DFT results

HSE06 on r2SCAN geometries predicts that an O atom (bonded to 2 Ga; to 1 In and 2 Ga without the defect; 2.48 Å from the defect) at an O vacancy (charge +2; the missing O was bonded to 1 In and 1 Ga; nearest metals In at 2.4 Å, Ga at 2.5 Å, In at 3.0 Å, Ga at 3.3 Å and Zn at 3.3 Å) in amorphous InGaZnO4 of low density (4.75 g/cm³) (remark: such values missed their lab check; a learned potential made the glass; includes a lasting rearrangement of the glass) has an electric quadrupole coupling constant C_Q of the O-17 nucleus of -6.04 MHz.